Calculated properties

* trigonal Ti15S28 [P312], orbitals: S Ti: r2SCAN+rVV10 isolated-layer ionization energy IE (work function if metallic) 5.67 eV, work function difference ΔΦ between the two faces of a free-standing layer 0.00 eV, calculated band gap increase from bulk to freestanding monolayer 0.00 eV, areal magnetization of an isolated monolayer 0 μB per nm², E_exf 18.7 meV/Å^2
* Cu3Ga7Al4(NH3)4Te2Se16 [C2]: rev-vdW-DF2 isolated-layer ionization energy IE (work function if metallic) 2.19 eV, work function difference ΔΦ between the two faces of a free-standing layer 0.00 eV, calculated band gap increase from bulk to freestanding monolayer -0.10 eV, areal magnetization of an isolated monolayer 0 μB per nm², E_exf 25.2 meV/Å^2
* trigonal Nb4Mo10P7S14 [P321]: r2SCAN+rVV10 isolated-layer ionization energy IE (work function if metallic) 5.81 eV, work function difference ΔΦ between the two faces of a free-standing layer 0.22 eV, calculated band gap increase from bulk to freestanding monolayer 0.00 eV, areal magnetization of an isolated monolayer 0 μB per nm², E_exf 20.8 meV/Å^2
* triclinic Cu16Al16Si4O41 [P1]: r2SCAN+U+rVV10 isolated-layer ionization energy IE (work function if metallic) 6.89 eV, work function difference ΔΦ between the two faces of a free-standing layer 0.26 eV, calculated band gap increase from bulk to freestanding monolayer 0.00 eV, areal magnetization of an isolated monolayer 9.4 μB per nm², E_exf 17.3 meV/Å^2